Calculated properties

Formula	Theory	Remark	Result
niobium grain-boundary diffusion along the CSL Σ5 (210)[001] symmetric tilt boundary in face-centred cubic rhodium	DFT (r2SCAN)	this method missed its lab check	activation energy for diffusion along [001] (including any defect formation energy) 2.17 eV; activation energy for diffusion along [1-20] (including any defect formation energy) 2.43 eV; minimum activation energy over directions, referenced to bulk diffusion -1.50 eV; Qgb − Qv + E_seg (minimum over directions, E_seg < 0 for segregation) -1.61 eV
N diffusion along the Σ3 (111)[1-10] symmetric tilt grain boundary in bcc W	DFT (r2SCAN)	this method missed its lab check	activation energy for diffusion along [1-10] (including any defect formation energy) 2.37 eV; activation energy for diffusion along [11-2] (including any defect formation energy) 2.37 eV; minimum activation energy over directions, referenced to bulk diffusion 1.55 eV; Qgb − Qv + E_seg (minimum over directions, E_seg < 0 for segregation) -1.73 eV
Ti transport along the Σ11 (113)/[1-10] symmetric tilt grain boundary in face-centred cubic Ir	RPBE	the same calculation in r2SCAN missed its lab check	activation energy for diffusion along [1-10] (including any defect formation energy) 2.50 eV; activation energy for diffusion along [33-2] (including any defect formation energy) 3.50 eV; minimum activation energy over directions, referenced to bulk diffusion -1.65 eV; Qgb − Qv + E_seg (minimum over directions, E_seg < 0 for segregation) -1.65 eV
Cl diffusion along the Σ3 (110) twist grain boundary in bcc Mo	RPBE	the same calculation in r2SCAN missed its lab check	activation energy for diffusion along [1-12] (including any defect formation energy) 2.56 eV; activation energy for diffusion along [1-1-1] (including any defect formation energy) 2.58 eV; minimum activation energy over directions, referenced to bulk diffusion -0.43 eV; Qgb − Qv + E_seg (minimum over directions, E_seg < 0 for segregation) -0.96 eV
B diffusion in bulk hcp Ru	RPBE	the same calculation in r2SCAN missed its lab check	Q = E_f + Em (E_f = 0 if no defect must form) 1.67 eV